DFT results

Formula  Space group  Functional  Bulk modulus K [GPa]
Cu₂MnGeTe₄  I-42m  r2SCAN+rVV10  54
Mg2ZnGa  Amm2  DFT (r2SCAN)  55
C14 HfFe₂  -  DFT (r2SCAN)  150
MgB₇  Imma  DFT (r2SCAN)  190
CuGaRhO₄  P4₁22  DFT (r2SCAN)  180
Sr₂ScAlS₅  Cmc2₁  DFT (r2SCAN)  52
Ca₁₀(PO₄)₆S  P-3  DFT (r2SCAN)  90
C₁₀H₁₂S₄  P-1  r2SCAN+rVV10  13
MnSb₂S₄  Pnma  DFT (r2SCAN)  30
CaB₂N₂H₁₀  C2  r2SCAN+rVV10  22
BaMgAu₂Al₂  P-3m1  DFT (r2SCAN)  65
NdRuSi₂  P2₁/m  DFT (r2SCAN)  133
YAg₆Zn₆  Immm  DFT (r2SCAN)  100
MgCd  Pmma  DFT (r2SCAN)  51
BaIr₂Zn  R3m  DFT (r2SCAN)  92
Sc₃Pd₂Si₃  Cmcm  DFT (r2SCAN)  126